Within DFT-PBEsol, RuNi2Cu (P4/mmm, no. 123) is found to have a volume of 11.4 Å³/atom.

Ir2Co2PbGeO12 (P31m) was studied in DFT-PBEsol (remark: doubtful), where its volume equals 10.5 Å³/atom.

Within DFT-r2SCAN, Li2NiIn (F-43m) is found to have a volume of 14.6 Å³/atom.

Al8Sb3P5 (C2, no. 5) was studied in DFT-PBEsol, where its volume equals 24.6 Å³/atom.

Within DFT-PBEsol, Zr4C3P (R-3m) is found to have a volume of 14.0 Å³/atom.

Sr2Bi2Cu2S4TeSe (Amm2, no. 38) was studied in PET-MAD-S 1.6 (machine-learned potential), where its volume equals 25.4 Å³/atom.

Zr5NbB5 (C2/m, no. 12) was studied in DFT-r2SCAN, where its volume equals 15.3 Å³/atom.

Within DFT-r2SCAN, Fe3RuZn12 (Amm2, no. 38) (remark: not the ground state; doubtful) is found to have a volume of 13.2 Å³/atom.

Within PET-OMat-S (machine-learned potential), Mg2PdAu6 (C2/m, no. 12) is found to have a volume of 17.4 Å³/atom.

Sc5BiSb3Te (Cm, no. 8) was studied in DFT-r2SCAN, where its volume equals 25.9 Å³/atom.

1T-SnS2 was studied in r2SCAN+D3(BJ), where its volume equals 23.0 Å³/atom.

Within EAM (force field), PtAuAg2 (P-6m2, no. 187) is found to have a volume of 16.1 Å³/atom.

Ag2Al2STe3 (C2, no. 5) was studied in OFR2, where its volume equals 27.4 Å³/atom.

IrPtCo6Si4 (Pm, no. 6) was studied in DFT-PBEsol, where its volume equals 11.3 Å³/atom.

FeIr3Ga2 (P4/mmm) was studied in PET-OMat-S (machine-learned potential), where its volume equals 14.1 Å³/atom.

Within optB86b-vdW, KNa2AsO4 (I-42m, no. 121) is found to have a volume of 15.1 Å³/atom.